Computed values

tetragonal CTe2 (#136)
functional: r²SCAN+D3(BJ)
density ρ: 4.060 g/cc
avg. NN distance rNN: 1.905 Å
a: 6.879 Å
c-axis lattice parameter: 4.618 Å
average distance from the Te site to its first coordination shell: 1.905 Å

trigonal Ca6Pt2Au (#162)
functional: LDA
density of states within about 0.2 eV of the Fermi energy: 0.565 states/eV per atom

ZrAl2N (Cmmm)
functional: PBEsol
average volume per atom: 13.8 Å^3/atom

Ir3CuAl4 (P2/m)
functional: MACE-MPA-0 (machine-learned potential)
Hill-averaged shear modulus GH: 82.46 GPa
isotropic Young's modulus in the Voigt–Reuss–Hill (VRH) scheme: 217.6 GPa
Voigt-Reuss-Hill Poisson ratio ν_VRH: 0.320
vL (polycrystal): 5.262 km s⁻¹
polycrystalline shear wave velocity: 2.709 km s⁻¹
elastic-constant Debye temperature TD: 376.4 K

rhombohedral C6H18Cr2N12 (#148), under 1 GPa pressure
functional: r2SCAN
magnetic moment per atom: 0.16 μB per atom

tetragonal Zr5Ni4Al (#83)
functional: EAM (force field)
elastic tensor component C44: 77.88 GPa
Voigt-Reuss-Hill Poisson ratio ν_VRH: 0.370
vL (polycrystal): 4.799 km s⁻¹
polycrystalline shear wave velocity: 2.183 km s⁻¹
elastic-constant Debye temperature TD: 285.4 K

corundum-type In2S3, uniaxial strain ε = +0.75% along [0001]
functional: PBEsol
calculated lowest direct band-gap energy E_dir: 0.647 eV
measured: unstrained In2S3 (β, I41/amd): smallest direct gap = 2.03 eV (300 K, optical)

orthorhombic GaAl3P4 (#25), biaxial ε∥ = -0.75%, (100) plane
functional: GW (G0W0@r²SCAN)
calculated bandgap energy: 2.41 eV